Simulation summary

[MACE-MPA-0 (machine-learned potential)] monoclinic CuAu3Ag6 [C2]: Hill-averaged shear modulus GH = 25.77 GPa, VRH-averaged elastic modulus E = 71.07 GPa, highest zone-center phonon frequency of the computed cell = 156.8 cm^-1, mixing energy relative to Au2Ag3 and Cu2Ag3 in the Immm structure = 2.511 meV per atom, Poisson's ratio (Voigt–Reuss–Hill average) = 0.379, polycrystalline P-wave velocity = 3.267 km s⁻¹
[vdW-DF2] monoclinic IrInO4 [P2/c], neutral In antisite on the Ir site (InIr), 24-atom cell, from the pure elements (remark: doubtful: it includes the strain energy of another functional's geometry): E_f = -0.58 eV
[DFT (r2SCAN)] tetragonal LiLuS2(001) surface [I4_1/amd], 8.1 Å film: E_surf = 0.61 J/m²
[PET-OMAD-S (machine-learned potential)] orthorhombic MgScGa [Pnma]: Hill-averaged shear modulus GH = 34.54 GPa, VRH-averaged elastic modulus E = 87.30 GPa, Poisson's ratio (Voigt–Reuss–Hill average) = 0.264, polycrystalline P-wave velocity = 5.231 km s⁻¹, aggregate shear-wave velocity VS = 2.963 km s⁻¹, θD from elastic constants = 364.1 K
[DFT (PBEsol)] tetragonal MgHfBi(100) surface [P4/nmm], 4.3 Å film: calculated energy gap = 0.00 eV
[AM05] orthorhombic Zr2Ti2Zn2GaSi [C222]: density of electronic states g(E) within roughly 0.4 eV on either side of the Fermi level = 0.710 states/eV per atom
[DFT (PBEsol)] trigonal Pd2Ni2AgIn5(11-20) surface [P3m1], 4.4 Å film: density of electronic states g(E) within roughly 0.2 eV on either side of the Fermi level = 0.634 states/eV per atom
[DFT (r2SCAN)] tetragonal Zr2TiNb2N5 [I4mm], O atom occupying a N lattice site (ON) (next to 2 Nb and 4 Zr), 1 in 25: density of electronic states g(E) within roughly 0.4 eV on either side of the Fermi level = 0.326 states/eV per atom
[r²SCAN+rVV10] In2NP [Cm], neutral P vacancy (site 2 of 3), 36-atom cell, from the pure elements: E_f = 1.51 eV
[DFT-LDA] monoclinic SrTaF7(010) surface [P2_1/m], 14.4 Å film: EA = 4.15 eV
[DFT-LDA] SnPt2O6, sheet: EA = 5.58 eV
[PET-OMat-S (machine-learned potential)] Au5Cu [P-62m], (10-10) surface, 4.2 Å film: E_surf = 0.93 J/m²
[DFT (PBEsol)] hexagonal Ta2VFe3(10-10) surface [P6_3/mmc], 4.2 Å film: E_surf = 3.44 J/m²
[DFT (PBEsol)] Bi2InSbTe6, thin (010)-oriented layer, about 10 Å thick (on the ordered crystal's own axes), with V for the outermost Sb: workfunction = 4.30 eV
[DFT (PBEsol)] MoPd2Ge3 [Pmc21], (010) surface, 9.3 Å film: E_surf = 2.36 J/m²
[DFT (PBEsol)] orthorhombic Ag4Cu(001) surface [Cmcm], 8.0 Å film (remark: doubtful: the k-mesh, or the interpolation on it, may be too coarse): density of electronic states g(E) within roughly 0.2 eV on either side of the Fermi level = 0.310 states/eV per atom
[MACE-MPA-0 (machine-learned potential)] trigonal Ge3Si3N8 [P3], Ga atom occupying a Ge lattice site (GaGe) (site 1 of 2), 1 in 6: ΔE_sub = 0.25 eV
[DFT (PBEsol)] SrTaNO2 [P4mm], neutral Sr vacancy, 30-atom cell, from the pure elements: E_f = 7.03 eV
[MGGAC] tetragonal SrRh2As2(100) surface [I4/mmm], 4.0 Å film: workfunction = 4.71 eV
[DFT-LDA] MgSnN2 [Pna21], (100) surface, 5.9 Å film: EA = 4.33 eV
[hybrid DFT (HSE06)] hexagonal Zr4ZnN3 [P6_3/mmc], neutral Zn-site vacancy (VZn), 48-atom cell, from the pure elements (remark: doubtful: it includes the strain energy of another functional's geometry): E_f = 2.49 eV
[DFT (r2SCAN)] monoclinic Nb2NiGe2(100) surface [C2/m], 8.6 Å film: E_surf = 1.93 J/m²
[hybrid DFT (HSE06)] Pb4Sn4Se3Te5 [Cm], Ge substituting for Pb (site 1 of 3), 1 in 8 (remark: doubtful: it includes the strain energy of another functional's geometry): ΔE_sub = 0.94 eV
[WC] orthorhombic NaFeF3(001) surface [Pnma], 8.1 Å film: magnetic moment per atom = 0.80 Bohr magnetons per atom
[DFT (r2SCAN)] rhombohedral IrRh2NiAl4 [R-3m], neutral Ir-site vacancy (VIr), 32-atom cell: density of electronic states g(E) within roughly 0.4 eV on either side of the Fermi level = 0.398 states/eV per atom
[DFT (PBEsol)] V4Cr [R-3m]: cell volume per atom = 12.5 Å³/atom
[DFT (r2SCAN)] Mg2Rh9Zn [P4/mmm]: a = 3.818 Å, lattice parameter c = 11.54 Å
[DFT (PBEsol)] tetragonal MgZr2Pt2 [P4/mbm], neutral Zr-site vacancy (VZr), 30-atom cell: density of electronic states g(E) within roughly 0.4 eV on either side of the Fermi level = 0.711 states/eV per atom
[DFT (r2SCAN)] tetragonal RhPt5(110) surface [P4/mmm], 5.8 Å film: mean nearest-neighbour (NN) spacing = 2.705 Å, extent of the slab's atomic coordinates along the surface normal = 3.837 Å, shortest interatomic distance = 2.661 Å
[DFT (r2SCAN)] MAX-phase V2GaC, Nb atom occupying a vanadium lattice site (Nb_{V}), 1 in 16: a = 2.934 Å, lattice parameter c = 12.83 Å, average nearest-neighbor distance at the 3-coordinate dopant site = 2.128 Å, ΔV/V (per-atom volumes) = 1.566 %
[hybrid DFT (HSE06)] HgZn3STe3 [P3m1], neutral Hg-on-S antisite, 32-atom cell, from the pure elements (remark: doubtful: it includes the strain energy of another functional's geometry): E_f = 3.47 eV
[DFT (r2SCAN)] monoclinic Nb2W3Mo6 [C2/m]: a = 28.61 Å, lattice parameter b = 4.501 Å, lattice parameter c = 2.759 Å, calculated density = 12.30 g cm⁻³, mean nearest-neighbour (NN) spacing = 2.726 Å, angle β between the conventional lattice vectors a and c = 93.64 °